Calculated properties

HSE06 ΔSCF on r²SCAN geometries predicts that an O atom (of a hydroxyl; neighbours Zn at 1.96 Å (which has 4 O), Zn at 2.01 Å (4 O); H at 0.967 Å; 0.97 Å from the defect) at interstitial H (charge -1; as a hydroxyl; nearest metals Zn at 2.4 Å, Zn at 2.4 Å, Ga at 2.7 Å, In at 3.0 Å and Zn at 3.4 Å) in reduced-density amorphous InGaZnO4 (ρ = 5.24 g cm⁻³) (remark: a learned potential made the glass; metals trap two of the electrons, and in HSE06 such forms are almost never as stable as charge +1; includes a lasting rearrangement of the glass; without the cell's charged background, about 0.2 eV higher per unit of positive charge) has an O 1s core-level binding energy shift relative to the O average in the defect-free film of 0.59 eV. r²SCAN ΔSCF predicts that an O atom (neighbours Zn at 1.99 Å (which has 4 O), In at 2.12 Å (6 O), In at 2.16 Å (5 O), In at 2.34 Å (5 O); 2.47 Å from the defect) at interstitial H (charge -1; as H on metal; nearest metals In at 1.9 Å, In at 2.1 Å, In at 2.9 Å, In at 3.2 Å and In at 3.7 Å) in amorphous oxide with a metal composition of In:Ga:Zn = 3:1:1 (remark: not checked against measurements; a learned potential made the glass; usually not the lowest form at this charge; includes a lasting rearrangement of the glass; without the cell's charged background, about 0.2 eV higher per unit of positive charge) has an O 1s core-level binding energy shift relative to the O average in the defect-free film of -0.52 eV. r²SCAN ΔSCF on HSE06 geometries gives an O atom (bonded to 3 Hf at 2.02 to 2.21 Å; 2.0 Å from the defect's centre; 3.5 Å into the amorphous HfO2 from the interface) at an O vacancy (charge 0; 2.7 Å into the amorphous HfO2 from the interface) in a stack of amorphous SiO2 with an amorphous HfO2 overlayer (remark: atoms' shifts narrowly missed their lab check; one small model of the interface) an O 1s binding energy shift relative to the average inside the defect-free amorphous HfO2 of 0.15 eV. r²SCAN ΔSCF on HSE06 geometries gives an O atom (bonded to 2 Si at 1.70 to 1.78 Å and 1 Al at 1.98 Å; 0.7 Å into the amorphous Si3N4 from the interface) in a stack of amorphous Al2O3 on amorphous Si3N4 (remark: atoms' shifts narrowly missed their lab check; one small model of the interface; the band offset between the layers probably has the wrong sign) a core-level shift (CLS) of O 1s from its mean binding energy at interior sites of the amorphous Al2O3 of 1.54 eV.